Calculated properties

## near-interface Si dangling bond (three O neighbours) with an extra H, SiO$_{2}$ on Si(110) model 2, 3.5 Å into the a-SiO$_{2}$ from interface 1
HSE results
remark: one site in one model; shallow levels aren't counted; a lower structure may be missing
defect charge stable across the Si bandgap: 0.00 e

## a Si vacancy near the interface of HfO2/SiO2 on Si(110), 0.6 Å into the Si from interface 4, the lower (110) face of Si against SiO2, at a site bonded to 1 O + 3 Si
HSE results
remark: one site in one model; shallow levels aren't counted; the defect moves or rebonds away from this site; includes a wider rearrangement of the stack
defect charge stable across the Si bandgap: 0.00 e

## Si on Hf's site near the interface of HfO2 on Si(001), in amorphous HfO$_{2}$, 3.1 Å from interface 1 (HfO$_{2}$ on the top Si(001) surface), site bonded to 6 O
TASK results
remark: one site in one model; shallow levels aren't counted
defect charge stable across the Si bandgap: 0.00 e

## silicon dangling bond with three silicon neighbors after oxygen addition, close to the interface of Si$_{2}$N$_{2}$O with Si(001), 1.0 Å on the silicon side of interface no. 2
HSE results
remark: one site in one model; shallow levels aren't counted; a lower structure may be missing; the passivant also bonds to other atoms
defect charge stable across the Si bandgap: -1 e

## B_Si near the Si$_{4}$O$_{5}$N$_{2}$/Si(001) interface, 3.5 Å on the silicon side of interface no. 1
r²SCAN results
remark: one site in one model; shallow levels aren't counted
defect charge stable across the Si bandgap: -1 e